Computed values

r2SCAN gives an AlSiCN(10$\bar{1}$1) slab (P3m1, No. 156) (remark: may be polar) a surface energy of 3.26 J/m2.

r2SCAN gives a Ga$_3$Fe$_5$Ge$_2$(113) slab (Cmcm, No. 63) a surface energy of 1.52 J/m2.

r2SCAN gives the (041) surface of GdGaSn2 (Cmcm) a surface energy of 0.70 J/m2.

r2SCAN gives a HfScSi$_2$(100) slab (Amm2, No. 38) a surface energy of 1.66 J/m2.

r2SCAN gives a Be$_3$Co$_4$Ta(111) slab (P4/mmm, No. 123) (spin-unpolarized) a surface energy of 3.01 J/m2.

r2SCAN predicts that a Nb$_2$TiC$_3$(10$\bar{1}$) slab (C2/c, No. 15) has a surface energy of 1.66 J/m2.

r2SCAN predicts that a GaFe$_6$(11$\bar{2}$0) slab (R$\bar{3}$m, No. 166) has a surface energy of 2.25 J/m2.

r2SCAN gives the (21-31) surface of Y3RuO6 (R-3) a surface energy of 1.24 J/m2.

r2SCAN gives an AlZrAu$_2$(001) slab (Pmmn, No. 59) a surface energy of 1.20 J/m2.

r2SCAN+rVV10 predicts that an InPrTe$_2$(0001) slab (R$\bar{3}$m, No. 166) has a surface energy of 0.27 J/m2.

r2SCAN+rVV10 predicts that a CuAgI$_2$(100) slab (I$\bar{4}$2d, No. 122) has a surface energy of 0.24 J/m2.

r2SCAN predicts that an OsMn(011) slab (Pmma, No. 51) has a surface energy of 2.37 J/m2.

r2SCAN+rVV10 predicts that the (01-11) surface of PbS2 (P-3m1) has a surface energy of 0.25 J/m2.

r2SCAN gives a chromium tantalate(100) slab (I4$_1$md, No. 109) a surface energy of 1.15 J/m2.

r2SCAN predicts that a Ga$_2$CuSc$_3$(11$\bar{2}$0) slab (P$\bar{3}$m1, No. 164) has a surface energy of 1.34 J/m2.

r2SCAN predicts that a B2 OsTi(110) slab has a surface energy of 3.18 J/m2.

r2SCAN gives a FeZnBa$_2$LiN$_3$(010) slab (Cc, No. 9) a surface energy of 0.74 J/m2.

r2SCAN predicts that a CsSbO$_2$(021) slab (C2/c, No. 15) has a surface energy of 0.26 J/m2.

r2SCAN gives a barium antimonate(0001) slab (P$\bar{3}$1m, No. 162) a surface energy of 0.84 J/m2.

r2SCAN predicts that a SnHg$_2$Th(100) slab (Fm$\bar{3}$m, No. 225) has a surface energy of 0.57 J/m2.

r2SCAN predicts that a L12 Co$_3$Ti(100) slab (Pm$\bar{3}$m, No. 221) has a surface energy of 2.45 J/m2.

r2SCAN gives a Co$_4$Fe$_3$(001) slab (I4/mmm, No. 139) a surface energy of 2.79 J/m2.

r2SCAN gives the (10-14) surface of HfTi2MnCo8 (R3m) a surface energy of 2.58 J/m2.

r2SCAN+D4 predicts that a carbon tetrafluoride(111) slab (C2/c, No. 15) has a surface energy of 0.07 J/m2.

r2SCAN+rVV10 predicts that a GaHg$_2$AgTe$_4$(110) slab (I$\bar{4}$2m, No. 121) has a surface energy of 0.33 J/m2.

r2SCAN predicts that the (10-1) surface of NaH5P2O6 (Cc) has a surface energy of 0.28 J/m2.

r2SCAN gives a CoV$_8$(2$\bar{1}$$\bar{1}$3) slab (R$\bar{3}$, No. 148) a surface energy of 2.62 J/m2.

r2SCAN predicts that a ZnBaGe(0001) slab (P6$_3$/mmc, No. 194) has a surface energy of 0.81 J/m2.

r2SCAN predicts that a FeMo$_5$Ta$_6$(121) slab (Immm, No. 71) has a surface energy of 3.12 J/m2.

r2SCAN+rVV10 predicts that a silicon monoselenide(110) slab (Fm$\bar{3}$m, No. 225) (remark: perhaps lowered by a distortion) has a surface energy of 0.38 J/m2.

r2SCAN+rVV10 gives a Ba$_2$SiSe$_4$(010) slab (P2$_1$/m, No. 11) a surface energy of 0.45 J/m2.

r2SCAN gives the (130) surface of Ti2AsH (Cmcm) a surface energy of 1.16 J/m2.